| crystal | functional | remark | 200 °C forward rate constant, log10(k/s⁻¹) | 300 °C forward rate constant, log10(k/s⁻¹) | 400 °C forward rate constant, log10(k/s⁻¹) | lg(k_rev/s⁻¹) at 300 °C, site-normalised, unit coverages |
|---|---|---|---|---|---|---|
| cyclo[C(CHC)CHCCHCHCH]_ads → cyclo[C(CHC)CCCHCHCH]_ads + H_ads at the ruthenium (0001) surface | harmonic transition-state theory on r2SCAN+rVV10//rev-vdW-DF2 | the same calculation in rev-vdW-DF2 missed its lab check on barriers | 4.7 | 6.3 | 7.4 | 7.0 |
| CH3NCH(a) → CH3NC(a) + H(a) on the Mo(111) facet | harmonic transition-state theory on r2SCAN+rVV10//rev-vdW-DF2 | the same calculation in rev-vdW-DF2 missed its lab check on barriers | 10.2 | 10.7 | 11.0 | 6.2 |